GGA-PBEsol predicts that CdS (P63mc) (under uniaxial strain of +1.5% in the [0001] direction) has an average lateral strain of -0.470 %.